Computed values

WTiO4 (I-4m2), +2% biaxial strain in the (001) plane, other dimensions held / DFT-PBE / DOS within ~0.2 eV of EF 0.425 states/eV per atom / energy relative to the unstrained structure 17.48 meV atom⁻¹ / direction-averaged in-plane stress σip (positive for tension) 11.64 GPa
CuCrS2 (R-3m, #166), -3% strain along [0001], no Poisson relaxation / MACE-MPA-0 (machine-learned potential) / energy relative to the unstrained structure 14.54 meV atom⁻¹ / uniaxial tensile stress (negative in compression) -8.650 GPa